DFT results

Formula; Space group; Case; Functional; Remark; Result
KYHP3O10; P-1; holes; r²SCAN with spin–orbit coupling; The holes are so heavy that they may hop rather than move in bands, which the calculation assumes; "thermoelectric power at 600 K and a carrier density of 1e+18 cm⁻³ 739 μV K⁻¹; thermoelectric power at 600 K and a carrier density of 1e+19 cm⁻³ 540 μV K⁻¹; thermoelectric power at 600 K and a carrier density of 1e+20 cm⁻³ 342 μV K⁻¹; thermoelectric power at 600 K and a carrier density of 1e+21 cm⁻³ 141 μV K⁻¹"
Cu2GaAlTe4; I-4; holes; HSE06 with spin–orbit coupling; -; "maximum power factor per unit relaxation time (PF/τ) at room temperature 5.3 ×10¹⁰ W/(m K² s); maximum power factor per unit relaxation time (PF/τ) at 600 K 17 ×10¹⁰ W/(m K² s); maximum power factor per unit relaxation time (PF/τ) at 900 K 35 ×10¹⁰ W/(m K² s)"